Task: estimate the r²SCAN+rVV10 result for the reaction Si-N + H2 → Si-H + H-N of one molecule with one Si-N bond in hydrogenated amorphous silicon nitride (SiN:H) with 20% H (modelled as Si44N62H26) (at one 1.8 Å bond picked as typical, with the attacked Si bonded to 4 N, and the leaving N to 3 Si at angles of 113° and 140° to the bond, in the product) (remark: the glass is a bond-switching model).
Answer: Bader charge of the attacked Si 2.98 e, Bader charge of the leaving N -1.99 e, Bader charge of the molecule's attacking H -0.65 e and Bader charge of the transferred H 0.43 e

Q: What does scalar-relativistic LDA give for an isolated neutral Mg–Co atom pair (ΔE = E_pair − ΣE_atom, lowest electronic state identified) (remark: not checked against measurements)?
A: The interaction energy (0.45 Å apart) is 869.9 eV, the interaction energy (0.5 Å apart) is 636.2 eV, the interaction energy (0.6 Å apart) is 364.0 eV, the interaction energy (0.7 Å apart) is 222.3 eV, the interaction energy (0.8 Å apart) is 136.7 eV and the interaction energy (0.9 Å apart) is 82.55 eV.

Q: What does rev-vdW-DF2 give for Si in place of one Ni atom 3.3 Å below the Ni/Si-terminated NiSi(010) surface (axes b < a < c)?
A: The height of Si above the clean surface's top atoms is -3.25 Å, the displacement of Si from the lattice site is 0.08 Å, the distance from Si to the nearest Si is 2.42 Å, the distance from Si to the nearest Ni is 2.55 Å, the Bader charge of Si is 0.10 e and the largest displacement of a host atom is 0.23 Å.

Q: What does r²SCAN+rVV10 give for a free-standing (110) film of 5 cation layers cut from polar orthorhombic (Pmn21) HfO2 (indexed on a 3.4 × 5.1 × 3.8 Å cell, in-plane lattice relaxed, with areas as cut, bare) (remark: not checked against measurements; the film left that phase as it relaxed, and what it became depends on the search)?
A: The mean bond length of O bound to 3 cations (at the surface) is 2.17 Å, the mean Bader charge of O bound to 3 cations (at the surface) is -1.34 e, the mean bond length of O bound to 4 cations (at the surface) is 2.17 Å and the mean Bader charge of O bound to 4 cations (at the surface) is -1.34 e.